| formula | symmetry | system | theory | result |
|---|---|---|---|---|
| AsMg2P3Si2(001) slab | C2, monoclinic | terminated by a half layer of As over Mg | r2SCAN | outer atoms move out from slab middle (As) -0.32 Å |
| ScPd2In4 | P4/mmm | (101) surface, ending in half a plane of Sc over In | r2SCAN | outer atoms move out from slab middle (Sc) -0.41 Å |
| celestite (strontium sulphate) | - | (001) surface plane, terminated by O over O and Sr | r2SCAN | outer atoms move out from slab middle (O) 0.05 Å |
| Ca2FeO6Rh(001) slab | P-1, triclinic | terminated by a half layer of Fe over O | r2SCAN | outer atoms move out from slab middle (Fe) -0.38 Å |
| B2Pd5(100) slab | C2/c, monoclinic | terminated by a half layer of Pd over Pd and B | r2SCAN | outer atoms move out from slab middle (Pd) -0.04 Å |
| LaPdIn2 | Cmcm | (021) surface, ending in La over In | r2SCAN | outer atoms move out from slab middle (La) -0.27 Å |
| HfPdSb(100) slab | Pnma, orthorhombic | terminated by Hf over Pd | r2SCAN | outer atoms move out from slab middle (Hf) -0.49 Å |
| Cu2O | Cmcm | (110) surface, ending in Cu over O | r2SCAN | outer atoms move out from slab middle (Cu) -2.03 Å |
| orthorhombic Y2Mo3O12 | Pbcn | (010) surface, ending in 2 O over 2 O, Mo and 2 Mo | r2SCAN | outer atoms move out from slab middle (O) -0.01 Å |
| C10H18Cu2N4O10(01-1) slab | P-1, triclinic | terminated by H (out of H2O2) over O (out of NHO), H, a half layer of H, H, N, NH (out of NHO), Cu, HO2 (out of H2O2) and H | r²SCAN+rVV10 | outer atoms move out from slab middle (H) -0.24 Å |
| CaSn3(111) slab | Pm-3m, cubic | terminated by CaSn3 over CaSn3 | r2SCAN | outer atoms move out from slab middle (Ca) -0.05 Å; outer atoms move out from slab middle (Sn) -0.06 Å |
| BaBi2O5(021) slab | Cmcm, orthorhombic | terminated by O over O and Bi | r2SCAN | outer atoms move out from slab middle (O) -0.12 Å |
| C7H7KO6S(001) slab | P-1, triclinic | terminated by 2 O over K | r²SCAN+rVV10 | outer atoms move out from slab middle (O) -0.02 Å |
| ZrSe3 | Cmcm | (110) surface, ending in Se over Se and Zr | r²SCAN+rVV10 | outer atoms move out from slab middle (Se) 0.23 Å |
| BaOSnSr2(100) slab | P4/mmm, tetragonal | terminated by a half layer of BaSrO over SrSn | r²SCAN+rVV10 | outer atoms move out from slab middle (Ba) -0.03 Å; outer atoms move out from slab middle (Sr) -0.36 Å; outer atoms move out from slab middle (O) -0.26 Å |
| Ge3NiSr(100) slab | I4mm, tetragonal | terminated by Ge3NiSr over Ge3NiSr | r2SCAN | outer atoms move out from slab middle (Sr) 0.05 Å; outer atoms move out from slab middle (Ni) -0.25 Å |
| graphite (carbon) | P6_3/mmc, hexagonal | (0001) surface plane, terminated by C over C | r²SCAN+rVV10 | outer atoms move out from slab middle (C) 0.02 Å |
| hexagonal Y2O2S | P-3m1 | (0001) surface, ending in O over Y | r2SCAN | outer atoms move out from slab middle (O) 0.01 Å |
| C7H5LaO7S(100) slab | P-1, triclinic | terminated by H (out of 4 H) over H, O, O, O, C, 3 H (out of 4 H) and LaO | r²SCAN+rVV10 | outer atoms move out from slab middle (H) -0.96 Å |
| Mo6O24Rb8Zr(010) slab | C2/m, monoclinic | terminated by 2 O over Rb2O2 | r2SCAN | outer atoms move out from slab middle (O) -0.12 Å |
| In2LiRu(111) slab | Fm-3m, cubic | terminated by a half layer of Li over In | r2SCAN | outer atoms move out from slab middle (Li) -0.04 Å |
| Cr5KS8(91-1) slab | C2/m, monoclinic | terminated by Cr5KS8 over Cr5KS8 | r2SCAN | outer atoms move out from slab middle (K) 1.20 Å |
| BaIn2P2(10-11) slab | P6_3/mmc, hexagonal | terminated by a half layer of BaIn2 over In | r²SCAN+rVV10 | outer atoms move out from slab middle (In) -0.70 Å; outer atoms move out from slab middle (Ba) 0.06 Å |
| LiSr2Fe2N3 | C2/c | (110) surface, ending in FeN over Sr | r2SCAN | outer atoms move out from slab middle (N) -0.28 Å; outer atoms move out from slab middle (Fe) -0.25 Å |